DFT results

| Crystal | Symmetry | Theory | Remark | Result |
|---|---|---|---|---|
| Mg4P2O | I4/mmm | DFT-HSE06 | without LO-TO splitting | ω_max(Γ) 576 cm⁻¹ |
| Cu2HgSiS4 | Pc | DFT-HSE06 | - | ⟨d⟩ from the Hg site to its 4 NNs 2.547 Å |